{"compound": "an N dangling bond (backed by two Si) near the interface of Si3N4 on the polar faces of GaN", "system": "3.3 Å into the amorphous Si3N4 from interface 2, the N face, (000-1), of GaN against Si3N4, total charge 0, reaction: N-H → bare N + H on a nearby anion", "method": "hybrid DFT (HSE06)", "remark": "one path at one site in one model; not checked against measurements", "energy of the transition state relative to the neutral passivated site alone [eV]": 2.05, "energy of the final state relative to the neutral passivated site alone [eV]": 1.6}